Calculated properties

| Formula | Functional | Result |
|---|---|---|
| C2/m Nb2Se(100)/I-42m Cu2CdSnTe4(101) | r2SCAN+rVV10 | shortest distance across 2.70 Å; interface dipole -0.755 eV |
| Fm-3m magnesium oxide (100)/Fd-3m zinc aluminate (100) | r2SCAN+rVV10 | shortest distance across 1.84 Å; interface dipole -1.58 eV |
| Fm-3m aluminum(100)/Fd-3m carbon(100) | r2SCAN+rVV10 | shortest distance across 1.96 Å |
| Fddd BaAu2P4(001) on Pm-3m SrTiO3(110) | r2SCAN+rVV10 | shortest distance across 1.60 Å |
| P213 RhSi(110) on P42/mnm SnO2(110), fit 4 | r2SCAN+rVV10 | shortest distance across 1.69 Å; interface dipole -1.02 eV |
| I4/mmm MoSi2(001) on P63mc AlN(10-10) | r2SCAN+rVV10 | shortest distance across 1.82 Å; interface dipole 1.04 eV |
| P6_3/mmc AuSn(10-10)/Fm-3m sodium chloride (100) | r2SCAN+rVV10 | shortest distance across 3.23 Å; interface dipole 0.526 eV |
| Pm-3m nickel monoaluminide (110)/P-1 In4Sn3O12(001) | r2SCAN+rVV10 | shortest distance across 1.81 Å; interface dipole -0.0207 eV |
| Fm-3m aluminum(100)/Pnma strontium hafnate (001), fit 4 | r2SCAN+rVV10 | shortest distance across 1.81 Å; interface dipole 1.96 eV |
| P63/mmc Co(0001) on Fm-3m Li2O(111) | r2SCAN+rVV10 | shortest distance across 2.62 Å; interface dipole 2.05 eV |
| R-3m PtCoO2(0001)/P6_3/mmc boron nitride (0001) | r2SCAN+rVV10 | shortest distance across 2.08 Å; interface dipole 1.72 eV |
| R-3m bismuth(01-12)/C2/c tantalum pentoxide (100) | r2SCAN+rVV10 | shortest distance across 2.98 Å; interface dipole -0.459 eV |
| P6/mmm ThIr5(0001)/R-3 MgPSe3(0001) | r2SCAN+rVV10 | shortest distance across 2.19 Å; interface dipole -0.696 eV |
| Pm-3m iron rhodium (100)/Fm-3m magnesium oxide (100) | r2SCAN+rVV10 | shortest distance across 2.26 Å; interface dipole 1.76 eV |
| R-3c lanthanum aluminate (01-12)/Cm AlGa3N4(010) [wurtzite (11-20)], fit 2 | r2SCAN+rVV10 | shortest distance across 1.79 Å |
| P2_1/m zirconium tritelluride (001)/F-43m gallium antimonide (100) | r2SCAN+rVV10 | shortest distance across 2.73 Å; interface dipole 0.240 eV |